DFT results

Compound & Space group & Method & Remark & PbS$_{2}$–PbSe$_{2}$ mixing energy (Fd$\bar{3}$m endmembers as reference) [meV per atom] \\
\hline
Pb$_{2}$Se$_{3}$S & #166 & rSCAN & doubtful: it includes the strain energy of another functional's geometry & 0.859 \\